Simulation summary

With SG4, we obtain for BaIn2 (P6/mmm) a Debye temperature ΘD from the average sound velocity of 186.9 K. Calculations on Be2Zn2STe3 (R3m) with GAM yield a Debye temperature ΘD from the average sound velocity of 286.5 K. With r2SCAN, we obtain for KIrSe2 (R-3m) a Debye temperature ΘD from the average sound velocity of 263.5 K. Calculations on MgCdZn4S6 (P3m1) with PBEsol yield a Debye temperature ΘD from the average sound velocity of 312.1 K.